{"compound": "orthorhombic Cs2TiSb2", "space_group": "Ibam", "system": "point defect Cs_i (q = 0), 30 atoms per supercell, pure elements as reference", "method": "TM", "remark": "doubtful: it includes the strain energy of another functional's geometry", "ΔE_f [eV]": -0.07}
{"compound": "monoclinic La3Y2ScTe6", "space_group": "C2/m", "system": "point defect Te_Y (q = 0), 36 atoms per supercell, pure elements as reference", "method": "DFT-HSE06", "remark": "doubtful: it includes the strain energy of another functional's geometry", "ΔE_f [eV]": 1.47}
{"compound": "trigonal InAl5N5P", "space_group": "P3m1", "system": "point defect P_Al (q = 0) (site 5 of 5), 48 atoms per supercell, pure elements as reference", "method": "MACE-MPA-0 (machine-learned potential)", "ΔE_f [eV]": 4.15}
{"compound": "Sr2Au4GaAl3", "space_group": "P-4m2", "system": "neutral Ga-on-Al antisite (4-fold site), 30-atom cell, from the pure elements", "method": "rMS-RPBEl", "remark": "doubtful: it includes the strain energy of another functional's geometry", "ΔE_f [eV]": 0.09}
{"compound": "rhombohedral Pb2CdSnSe4", "space_group": "R-3m", "system": "point defect Pb_Sn (q = 0), 32 atoms per supercell, pure elements as reference", "method": "mBEEF", "remark": "doubtful: it includes the strain energy of another functional's geometry", "ΔE_f [eV]": -0.42}
{"compound": "tetragonal Ca2TaPt3Ge4", "space_group": "P-4m2", "system": "point defect V_Pt (q = 0) (8-fold site), 30 atoms per supercell, pure elements as reference", "method": "r2SCAN+SOC", "ΔE_f [eV]": 2.83}
{"compound": "orthorhombic Zr5TiZn6", "space_group": "Cmmm", "system": "point defect Ti_Zn (q = 0) (next to 1 Ti, 6 Zn and 7 Zr), 36 atoms per supercell, pure elements as reference", "method": "PET-OMat-S (machine-learned potential)", "ΔE_f [eV]": 0.90}
{"compound": "CaRh3Ga2", "space_group": "P6/mmm", "system": "neutral H interstitial, 36-atom cell, from the pure elements", "method": "DFT-HSE06", "remark": "doubtful: it includes the strain energy of another functional's geometry", "ΔE_f [eV]": -0.61}
{"compound": "triclinic Cu2ZnSiSSe3", "space_group": "P1", "system": "point defect Cu_Se (q = 0) (site 2 of 2), 40 atoms per supercell, pure elements as reference", "method": "DFT-HSE06", "remark": "doubtful: it includes the strain energy of another functional's geometry", "ΔE_f [eV]": 3.52}
{"compound": "Rh3PtAl4", "space_group": "P4/mmm", "system": "neutral Pt vacancy, 32-atom cell, from the pure elements", "method": "PET-OMAD-S (machine-learned potential)", "remark": "doubtful: it relaxed to a cell whose proportions differ from the given one's by over 8%", "ΔE_f [eV]": 1.68}
{"compound": "trigonal In3Ga3As2Sb4", "space_group": "P3m1", "system": "point defect V_Ga (q = 0) (site 3 of 3), 36 atoms per supercell, pure elements as reference", "method": "DFT-r2SCAN", "remark": "doubtful", "ΔE_f [eV]": 2.53}
{"compound": "LaYGa2Al2", "space_group": "P-3m1", "system": "neutral La interstitial, 24-atom cell, from the pure elements", "method": "r2SCAN+D3(BJ)", "ΔE_f [eV]": 1.80}
{"compound": "Zr3PdZn2", "space_group": "P4/mmm", "system": "neutral Zn vacancy, 24-atom cell, from the pure elements", "method": "MACE-MPA-0 (machine-learned potential)", "ΔE_f [eV]": 1.66}
{"compound": "Engel's salt (KMgH9C2O10)", "system": "point defect H_i (q = 0), 46 atoms per supercell, pure elements as reference", "method": "DFT-r2SCAN", "remark": "doubtful: it includes the strain energy of another functional's geometry", "ΔE_f [eV]": 2.55}
{"compound": "triclinic AgSe2O5", "space_group": "P-1", "system": "point defect Cu_i (q = 0), 32 atoms per supercell, pure elements as reference", "method": "MACE-MPA-0+D3(BJ) (machine-learned potential)", "remark": "doubtful: it relaxed to a cell whose proportions differ from the given one's by over 8%", "ΔE_f [eV]": -0.17}
{"compound": "orthorhombic ordered Cd0.75Zn0.25S0.25Te0.75", "space_group": "Amm2", "system": "point defect Te_S (q = 0), 32 atoms per supercell, pure elements as reference", "method": "PET-MAD-S 1.6+D3(BJ) (machine-learned potential)", "ΔE_f [eV]": 0.16}
{"compound": "rhombohedral BaScB2O6", "space_group": "R-3", "system": "point defect Sc_Ba (q = 0), 40 atoms per supercell, pure elements as reference", "method": "r2SCAN+D3(BJ)+SOC", "ΔE_f [eV]": -0.05}
{"compound": "orthorhombic TiHf2NbO8", "space_group": "Cmmm", "system": "point defect Li_i (q = 0), 24 atoms per supercell, pure elements as reference", "method": "DFT-HSE06", "remark": "doubtful: it includes the strain energy of another functional's geometry", "ΔE_f [eV]": 0.19}
{"compound": "tetragonal Pt5Cu", "space_group": "P4/mmm", "system": "point defect C_i (q = 0), 24-atom simulation cell, Pt-rich chemical potentials", "method": "DFT-PBEsol", "ΔE_f [eV]": 1.97}
{"compound": "tetragonal HfPd4In3", "space_group": "I4/mmm", "system": "point defect In_Pd (q = 0), 32 atoms per supercell, pure elements as reference", "method": "r2SCAN+SOC", "remark": "doubtful: it includes the strain energy of another functional's geometry", "ΔE_f [eV]": 2.30}
{"compound": "orthorhombic Zr3AuC", "space_group": "Cmcm", "system": "point defect H_i (q = 0), 30 atoms per supercell, pure elements as reference", "method": "SG4", "remark": "doubtful: it includes the strain energy of another functional's geometry", "ΔE_f [eV]": -0.91}
{"compound": "tetragonal YTaGe", "space_group": "I4/mmm", "system": "point defect V_Ta (q = 0), 30 atoms per supercell, pure elements as reference", "method": "DFT-PBEsol", "ΔE_f [eV]": 2.17}
{"compound": "orthorhombic Y3MoC3", "space_group": "Cmcm", "system": "point defect V_Mo (q = 0), 28 atoms per supercell, pure elements as reference", "method": "DFT-r2SCAN", "ΔE_f [eV]": 5.33}
{"compound": "rhombohedral Mg3Zn4O7", "space_group": "R3", "system": "point defect V_O (q = 0) (site 3 of 3), 28 atoms per supercell, pure elements as reference", "method": "DFT-PBEsol", "ΔE_f [eV]": 4.80}